1. La3FeGaS7 (P63), at 300 K: r2SCAN frequency at which the normalised accumulated lattice thermal conductivity reaches 50% 34 cm-1, frequency at which the normalised accumulated lattice thermal conductivity reaches 90% 103 cm-1
2. GaGeAsSe (No. 156), at 600 K: r2SCAN+rVV10 frequency at which the normalised accumulated lattice thermal conductivity reaches 50% 54 cm-1, frequency at which the normalised accumulated lattice thermal conductivity reaches 90% 110 cm-1
3. FeRh2Se4 (No. 12), at 300 K: r2SCAN frequency at which the normalised accumulated lattice thermal conductivity reaches 50% 58 cm-1, frequency at which the normalised accumulated lattice thermal conductivity reaches 90% 127 cm-1
4. Nowotny–Juza lithium zinc nitride, at 300 K: r2SCAN frequency at which the normalised accumulated lattice thermal conductivity reaches 50% 125 cm-1, frequency at which the normalised accumulated lattice thermal conductivity reaches 90% 187 cm-1
5. KLa2TaO6 (No. 12), at 300 K: r2SCAN frequency at which the normalised accumulated lattice thermal conductivity reaches 50% 50 cm-1, frequency at which the normalised accumulated lattice thermal conductivity reaches 90% 145 cm-1
6. ZnCoPdO4 (No. 74), at 600 K: r2SCAN+U frequency at which the normalised accumulated lattice thermal conductivity reaches 50% 65 cm-1, frequency at which the normalised accumulated lattice thermal conductivity reaches 90% 184 cm-1
7. Mg2SiSe4 (No. 121), at 600 K: r2SCAN+rVV10 frequency at which the normalised accumulated lattice thermal conductivity reaches 50% 38 cm-1, frequency at which the normalised accumulated lattice thermal conductivity reaches 90% 117 cm-1
8. CuGaI3Br (P1), at 300 K: r2SCAN+rVV10 frequency at which the normalised accumulated lattice thermal conductivity reaches 50% 24 cm-1, frequency at which the normalised accumulated lattice thermal conductivity reaches 90% 52 cm-1
9. YAg2InO4 (No. 164), at 300 K: r2SCAN frequency at which the normalised accumulated lattice thermal conductivity reaches 50% 74 cm-1, frequency at which the normalised accumulated lattice thermal conductivity reaches 90% 189 cm-1
10. Al2GeO4F2 (No. 62), at 600 K: r2SCAN frequency at which the normalised accumulated lattice thermal conductivity reaches 50% 97 cm-1, frequency at which the normalised accumulated lattice thermal conductivity reaches 90% 265 cm-1
11. Mg3ZnO4 (No. 215), at 300 K: r2SCAN frequency at which the normalised accumulated lattice thermal conductivity reaches 50% 105 cm-1, frequency at which the normalised accumulated lattice thermal conductivity reaches 90% 264 cm-1
12. Sr5N2Se2 (No. 12), at 300 K: r2SCAN+rVV10 frequency at which the normalised accumulated lattice thermal conductivity reaches 50% 39 cm-1, frequency at which the normalised accumulated lattice thermal conductivity reaches 90% 145 cm-1
13. Sr3CoScO6 (No. 167), at 300 K: r2SCAN+U frequency at which the normalised accumulated lattice thermal conductivity reaches 50% 93 cm-1, frequency at which the normalised accumulated lattice thermal conductivity reaches 90% 321 cm-1
14. beta-zinc molybdate, at 600 K: r2SCAN frequency at which the normalised accumulated lattice thermal conductivity reaches 50% 96 cm-1, frequency at which the normalised accumulated lattice thermal conductivity reaches 90% 690 cm-1
15. MgMnCr4Se8 (F-43m), at 300 K: r2SCAN frequency at which the normalised accumulated lattice thermal conductivity reaches 50% 48 cm-1, frequency at which the normalised accumulated lattice thermal conductivity reaches 90% 99 cm-1
16. R-niobium pentoxide, at 600 K: r2SCAN frequency at which the normalised accumulated lattice thermal conductivity reaches 50% 93 cm-1, frequency at which the normalised accumulated lattice thermal conductivity reaches 90% 458 cm-1
17. orthorhombic silicon disulfide, at 300 K: r2SCAN+rVV10 frequency at which the normalised accumulated lattice thermal conductivity reaches 50% 145 cm-1, frequency at which the normalised accumulated lattice thermal conductivity reaches 90% 324 cm-1
18. Sr4Hf3SnO12 (No. 2), at 300 K: r2SCAN frequency at which the normalised accumulated lattice thermal conductivity reaches 50% 64 cm-1, frequency at which the normalised accumulated lattice thermal conductivity reaches 90% 260 cm-1
19. Hf3SnO8 (No. 3), at 300 K: r2SCAN frequency at which the normalised accumulated lattice thermal conductivity reaches 50% 63 cm-1, frequency at which the normalised accumulated lattice thermal conductivity reaches 90% 216 cm-1
20. CuAlGeS4 (I-4), at 600 K: r2SCAN frequency at which the normalised accumulated lattice thermal conductivity reaches 50% 40 cm-1, frequency at which the normalised accumulated lattice thermal conductivity reaches 90% 70 cm-1
21. HgGeTe (No. 156), at 300 K: r2SCAN+rVV10 frequency at which the normalised accumulated lattice thermal conductivity reaches 50% 31 cm-1, frequency at which the normalised accumulated lattice thermal conductivity reaches 90% 127 cm-1
22. CaO (P63/mmc), at 300 K: r2SCAN frequency at which the normalised accumulated lattice thermal conductivity reaches 50% 146 cm-1, frequency at which the normalised accumulated lattice thermal conductivity reaches 90% 262 cm-1
23. CuTi2O5 (No. 15), at 300 K: r2SCAN frequency at which the normalised accumulated lattice thermal conductivity reaches 50% 81 cm-1, frequency at which the normalised accumulated lattice thermal conductivity reaches 90% 284 cm-1
24. AlSbSe4 (No. 12), at 300 K: r2SCAN+rVV10 frequency at which the normalised accumulated lattice thermal conductivity reaches 50% 48 cm-1, frequency at which the normalised accumulated lattice thermal conductivity reaches 90% 100 cm-1